First-principles data

We ran r²SCAN on an O atom (bonded to 3 In; 3.22 Å from the defect) at an O vacancy (charge 0; the missing O was bonded to 3 In and 1 Ga; nearest metals In at 1.9 Å, In at 2.1 Å, In at 2.4 Å, Ga at 2.4 Å and Ga at 3.7 Å) in amorphous In-Ga-Zn-O (In:Ga:Zn = 3:2:1) (remark: such values missed their lab check; a learned potential made the glass; it may ionize in a larger cell) and found that its oxygen-17 quadrupolar coupling C_Q is 4.44 MHz and its EFG tensor asymmetry is 0.54.
We ran PBEsol ΔSCF on r2SCAN+rVV10 geometries on a C atom (in a molecule with no bond to the surface; bonded to 2 N) of intact adsorbed 1,3-dimethylimidazol-2-ylidene on (OH + H)/Si(100)-(2×1) (one pair per dimer, all OH on one side of the row) (coverage = 0.85/nm2) (remark: not checked against measurements; the surface is metastable, as it has a lower form; at best metastable, as a reacted form is lower; less sure, as electrons probably drifted into a level that the hole pulls down) and found that its C 1s binding-energy shift from the gas-phase IMe reference (C bonded to 2 N) is 0.37 eV.
When In$_2$O$_3$ in the Ia-3 structure with 1.56% substitution of In by Si (4.8×10²⁰ cm⁻³) (periodic supercell, dopant charge state q = 0, site next to 6 O, undoped r2SCAN cell parameters, site point group -3, SOC not included) is calculated with TASK on r2SCAN geometries (remark: not checked against measurements; another form is close in energy, and other methods may prefer it), the electron–dopant coupling strength (RMS matrix element × cell volume, Δk = 0.54 Å⁻¹, 0.99 eV from the CB edge) is 7 eV Å³.
We ran r²SCAN on an O atom (of a hydroxyl; neighbours Zn at 1.92 Å (which has 4 O), In at 2.14 Å (4 O); H at 0.984 Å; 0.98 Å from the defect) at interstitial H (charge -1; as a hydroxyl; nearest metals Zn at 2.4 Å, Zn at 2.4 Å, In at 2.6 Å, In at 2.7 Å and Zn at 2.7 Å) in amorphous oxide of In and Zn in the atomic ratio 1:2 (remark: not checked against measurements; a learned potential made the glass; it may ionize in a larger cell; metals trap two of the electrons, and in HSE06 such forms are almost never as stable as charge +1; includes a lasting rearrangement of the glass; without the cell's charged background, about 0.2 eV higher per unit of positive charge; with the core hole its sign may differ) and found that its initial-state O 1s core-level binding energy shift relative to the O average in the defect-free film is 0.64 eV and its initial-state chemical shift of the O 1s XPS binding energy from the same atom's defect-free value is 0.27 eV.
When the reaction Rh(acac)3* → Rh(acac)2* + acac* on Rh(111) predosed with 0.6 acac per nm² (1.57 nm² cell, acac: acetylacetonate) is calculated with harmonic transition-state theory on rev-vdW-DF2 (remark: this method missed its lab check on clean surfaces' barriers; any barrier to entering the layer is left out; an earlier saddle may be higher; may be too fast, as any rise to the separated fragments isn't counted), the log10 of the reactive sticking probability at 300 °C, assuming no blocking by the layer is -0.3.
When an N atom (in C8H18N2W; bonded to C and W) of the adsorbed product of the step O-H* + O-W(NtBu)2(NMe2)* → (O)2W(NtBu)2* + HNMe2 (earlier: W(NtBu)2(NMe2)2 binds at O-H and loses NMe2 as HNMe2) on amorphous InGaZnO4 with 6.9 OH per nm² (coverage 0.86 per nm²) is calculated with r2SCAN ΔSCF on r2SCAN+rVV10 geometries (remark: not checked against measurements; one small patch, and a learned potential made the glass; the surface is metastable, as it has a lower form; the product may have lower forms), the core-level N 1s binding-energy shift (relative to N bonded to C and W in gaseous W(NtBu)2(NMe2)2) is -0.06 eV, the initial-state part of the N 1s shift (relative to N bonded to C and W in gaseous W(NtBu)2(NMe2)2) is 0.63 eV and the final-state (screening) part of the N 1s shift (relative to N bonded to C and W in gaseous W(NtBu)2(NMe2)2) is -0.69 eV.
When the transition state of the gas-phase ligand exchange BBr3 + Al(N(CH3)2)3 → BBr2N(CH3)2 + Al(N(CH3)2)2Br (S = 0 pathway, step 2 of 2) is calculated with ωB97X-D3(BJ), the imag. freq. (abs. value) is 173 cm^-1 and the net Hirshfeld charge on the first reactant moiety is -0.10 e.
When a nearest-neighbor Ga$_{\mathrm{Mg}}$–H$_{\mathrm{i}}$ pair in B1 magnesium oxide (most stable geometry for each charge state) is calculated with HSE06 (remark: not checked against measurements), the formation energy relative to the unstrained crystal at -1.5% hydrostatic volume strain, charge -2, Fermi energy at the valence band edge is 411 meV, the formation energy relative to the unstrained crystal at +1.5% hydrostatic volume strain, charge -2, Fermi energy at the valence band edge is -404 meV, the strain-induced change in formation energy of the defect in charge state -2 with the Fermi level at the valence band maximum, most favourable orientation, (001) biaxial strain of -2% is 590 meV, the strain-induced change in formation energy of the defect in charge state -2 with the Fermi level at the valence band maximum, most favourable orientation, (001) biaxial strain of +2% is -838 meV, the strain-induced shift in formation energy for the lowest-energy defect orientation, uniaxial stress along [110], -1% strain, q = -2, E$_F$ = E$_{VBM}$ is 102 meV and the strain-induced shift in formation energy for the lowest-energy defect orientation, uniaxial stress along [110], +1% strain, q = -2, E$_F$ = E$_{VBM}$ is -273 meV.
We ran DD-PBE0 on HSE06 geometries on a nearest-neighbor Ga$_{\mathrm{As}}$–H$_{\mathrm{i}}$ pair in zinc blende gallium arsenide (space group F$\bar{4}$3m, cubic) (charge 0, spin 1/2, about Cs symmetry, nucleus: As with 4 Ga at 2.44 to 2.46 Å, 4.11 Å from the atom with the most spin, mean of 2 alike) (remark: the isotropic part lacks core polarization) and found that its Fermi contact hyperfine constant of ⁷⁵As is 21.1 MHz and its ⁷⁵As anisotropic hyperfine constant b (A∥ = a + 2b) is 14.6 MHz.
When an N atom (bonded to 2 C and Hf; one of 2 alike) of intact adsorbed Hf(NMe2)4 on hydroxylated wurtzite ZnO(0001), with 5.6 bridging OH per nm² (coverage 0.92 per nm²) is calculated with r2SCAN on r2SCAN+rVV10 geometries (remark: the slab has an unscreened polarization field; a bond of the surface opens), the ground-state partial charge on N from Bader analysis is -1.28 e, the atoms-in-molecules (AIM) charge on N with the core vacancy present and its charge counted is -1.20 e and the Bader electrons gained by the adsorbate upon core-hole creation (overestimates the charge transfer) is 0.18.
We ran PBEsol on Ce-substituted perovskite BaZrO$_3$ (1 Ce on Zr sites per 8 formula units) (zero-stress R$\bar{3}$ structure, a$_{pc}$ ≤ b$_{pc}$ ≤ c$_{pc}$, single domain, fixed strain, T = 0 K) (remark: the same calculation in r2SCAN+rVV10 missed its lab check) and found that its minimum eigenvalue of the total (electronic + ionic) dielectric tensor is 49.8, its second-largest eigenvalue of the total (electronic + ionic) dielectric tensor is 49.8 and its largest principal zero-frequency dielectric constant is 72.0.
When an O atom (bonded to 3 In and 1 Zn; 3.21 Å from the defect) at interstitial H (charge +1; as a hydroxyl; nearest metals Zn at 2.5 Å, In at 2.6 Å, In at 2.6 Å, In at 3.0 Å and Zn at 3.2 Å) in amorphous oxide of In and Zn in the atomic ratio 5:1 is calculated with LAK on r2SCAN geometries (remark: such values missed their lab check; a learned potential made the glass), the oxygen-17 quadrupolar coupling C_Q is 2.18 MHz.
We ran HISS on a nearest-neighbor In$_{\mathrm{Hf}}$–Lu$_{\mathrm{Hf}}$ pair in monoclinic hafnium oxide (M$_{tot}$ = 1 μ_B at q = -1, M$_{tot}$ = 0 μ_B at q = -2, metastable state at q = -2) (remark: one charge is never the lowest (negative U); the pair isn't bound at some charges; the host also self-traps holes; from an extrapolated curve; such barriers missed their lab check, and real ones can be far lower) and found that its classical hole-capture energy barrier from the crossing of the configuration-coordinate curves, initial charge -2 is 0.01 eV.
When one NO molecule in hydrogenated amorphous silicon carbide (SiC:H) with 42% H (modelled as Si40C44H60) (at one cell's bottleneck, centred 1.84 Å from the nearest atom of the undisturbed glass, closest contact N to H 1.84 Å) is calculated with rev-vdW-DF2 on r2SCAN+rVV10 geometries (remark: not checked against measurements; the glass is a bond-switching model; the search can miss sites where the gas takes an electron or reacts; for the intact gas, which may also react with the glass), the permeation energy barrier ΔE$_{perm}$ (top of the easiest pathway through the glass, with the free gas as zero) is 1.38 eV and the E$_a$ for diffusion (highest transition state on the easiest route through the glass vs. the most stable site) is 1.76 eV.
When the reaction 1/2 Pt(s) + PtF6(g) → 3/2 PtF4(s) is calculated with optB88-vdW//rev-vdW-DF2 (remark: this method missed its lab check, putting depositions too far uphill), the ΔE$_{elec}$ of reaction is -2.51 eV, the Δ$_r$G at 200 °C, p$_i$ = 1 bar for every gas is -1.40 eV, the Δ$_r$G at 300 °C, p$_i$ = 1 bar for every gas is -1.18 eV and the Δ$_r$G at 400 °C, p$_i$ = 1 bar for every gas is -0.97 eV.
We ran PBEsol on the band of the Hf-O stretch of O bonded to Hf and three La (mixed with the La-O stretch of O bonded to Hf and three La; one mode per cell) at the reacting site after the step O-H* + HfCl4 → O-HfCl3* + HCl on hydroxylated hexagonal La$_2$O$_3$(0001) surface with 10.0 OH/nm² (cell area 1.2 nm²) (remark: not checked against measurements; one of several forms of this termination; the product may have lower forms) and found that its IR intensity per cell with the field normal to the surface is 86 km/mol.
We ran DD-RSH-CAM on Fe$_{\mathrm{Ta}}$ in ferroelectric lithium tantalate (remark: a further charge may be stable; this method missed its lab check) and found that its minimum stable charge q$_{min}$ is -3 e.
We ran HSE06 on K$_{\mathrm{i}}$ in wurtzite indium nitride (space group P6$_3$mc, hexagonal) and found that its nearest-neighbour distance d$_{NN}$ of K (neighbour: N), charge +1 is 2.38 Å.
We ran HSE06 on r2SCAN+rVV10 geometries on 2H-MoTe2 (P63/mmc) with Sb on 2.08% of the Te sites (5.4×10²⁰ cm⁻³) (bulk layered crystal, periodic array of neutral dopants, at the undoped r2SCAN+rVV10 lattice, no spin-orbit coupling) (remark: not checked against measurements; the sampled k-points may miss some valleys) and found that its hole Fermi energy (E$_v$ − E$_F$) with the acceptors replaced by host atoms and their holes compensated by jellium is 0.146 eV.
We ran rev-vdW-DF2//r2SCAN+rVV10 on the etch step (*N)2SiF2 + HF(g) + HF(g) → (*N)SiF3 + *NH + HF(g) (HF breaking the Si-N back bond, with a second HF as the proton's relay; once the site has reacted with 1 HF) on a-Si$_3$N$_4$ with 4.3 NH$_2$/nm² and 4.3 NH/nm² (at the Si atom initially bonded to two F (1.59, 1.61 Å) and two N (1.73, 1.75 Å), 1.73 Å bond cleaved, 1.16 nm² surface cell) (remark: r2SCAN+rVV10 missed its lab check on barriers; a higher saddle may lie on the way; a proton is already shared or passed in the adsorbed state; its edge-sharing tetrahedra may be unusually reactive; one patch of a glass that a learned potential made; one site of one small amorphous model; the surface is metastable, as it has a lower form) and found that its E$_{act}$ (adsorbed reactants → TS) is 1.48 eV and its overall activation barrier including desorption (largest uphill energy difference from any state to a later one) is 1.56 eV.
When a nearest-neighbor Fe$_{\mathrm{Ga}}$–N$_{\mathrm{i}}$ pair in hexagonal gallium nitride (charge +1, spin 5/2, about C1 symmetry, nucleus: Ga with 4 N at 1.89 to 2.09 Å, 3.48 Å from the atom with the most spin) is calculated with HSE06 (remark: a state with opposed spins is lower; not HSE06's ground state), the ⁶⁹Ga quadrupole coupling constant is 67.1 MHz, the asymmetry parameter of the electric-field-gradient (EFG) tensor is 0.16, the ∫(ρ↑ − ρ↓) dV over the atom's Voronoi cell is 0.023 electrons, the atomic s spin population ρ$_s$ (PAW sphere) is 0.003 electrons, the p-projected spin magnetization within the atom's PAW sphere is 0.017 electrons and the atomic d spin population ρ$_d$ (PAW sphere) is 0.008 electrons.
When the wet-etch reaction in which NH$_2$O⁻(aq) breaks the Si-Si bond of silicon native oxide modeled as a SiH(OSiH$_3$)(SiH$_3$)-SiH$_3$ cluster (explicit solvation by 3 further H2O, 1 mol dm⁻³ etchant, by an associative mechanism) is calculated with LC-ωPBE-D3(BJ)/SMD//B3LYP-D4 (remark: this method missed its lab check), the Gibbs free energy barrier at 25 °C (largest rise from the reactants or any preceding minimum) is 66.1 kJ/mol and the base-10 logarithm of the per-bond Eyring rate in s⁻¹ at 25 °C and an etchant concentration of 1 mol L⁻¹ is 1.2.
When Ca on Zr's site next to Cl on O's site in monoclinic ZrO2 (space group P21/c) (charge 0, spin 1/2, on the O site with 3 Zr at a mean 2.09 Å, about C1 symmetry, nucleus: O with 3 Zr at 2.06 to 2.18 Å, 2.44 Å from the atom with the most spin) is calculated with PBEsol on HSE06 geometries (remark: this charge is never the stable one), the isotropic hyperfine parameter a for ¹⁷O is -16.6 MHz, the ¹⁷O anisotropic hfi parameter (A∥ − a)/2 is -18.7 MHz and the ∫(ρ↑ − ρ↓) dV over the atom's Voronoi cell is 0.118 electrons.
We ran B3LYP-D4/C-PCM with 12 explicit outer waters on [Te(PO$_4$)(OH)$_5$]2− in water (octahedral, singlet, ligand bound by 1 phosphoryl O; ligand, in any protonation state: phosphate) and found that its mean coordination bond length ⟨Te–O(phosphoryl)⟩ is 1.987 Å, its mean tellurium–oxygen distance for coordinated OH⁻ is 1.967 Å, its hydrogen-bond number N$_{HB}$ (donor: solute, acceptor: outer waters) is 2 and its number of solute–outer water hydrogen bonds with the solute as acceptor is 10.